First-principles data

1. EuPd5 (F-43m, No. 216): PET-OMat-S (machine-learned potential) formation energy -0.37 eV/atom
2. FeMoS4Cl (P4/nmm, No. 129): vdW-DF2 theoretical band gap 0.00 eV